DFT results

HfSc2AgSr2Ba2LiO8Te2 in I-4m2, no. 119, nitrogen at the oxygen position (NO) by the study of a defect (r²SCAN, against HSE06's band edges) -> E_f(defect) at EF = (EV + EC)/2 for the most favorable chemical potentials 2.23 eV
MgZnTeSe in P3m1, interstitial H by the study of a defect (r²SCAN, against HSE06's band edges) -> E_f(defect) at EF = (EV + EC)/2 for the most favorable chemical potentials 1.50 eV
SrHfO3 in Pnma, interstitial Cl by the study of a defect (r²SCAN, against HSE06's band edges) -> E_f(defect) at EF = (EV + EC)/2 for the most favorable chemical potentials 4.36 eV, Cl_i formation energy (EF at midgap, elemental Cl reference) 2.96 eV
orthorhombic aluminum molybdate, hydrogen interstitial defect (H_{i}) by the study of a defect (r²SCAN, against HSE06's band edges) -> E_f(defect) at EF = (EV + EC)/2 for the most favorable chemical potentials 0.45 eV